formula & method & remark & 298 K reaction enthalpy [kJ mol⁻¹] \\
\hline
reaction TiCl4(g) + SiH3N(CH3)2(g) → Ti(N(CH3)2)Cl3(g) + SiH3Cl(g) (ligand exchange) & PBE0-D3(BJ)//ωB97X-D3(BJ) & not checked against measurements & -14.6 \\